{"compound": "Sc₂VTe₅", "space_group": "C2/m, monoclinic", "method": "r2SCAN+rVV10", "ΔH_f [eV atom⁻¹]": -1.02}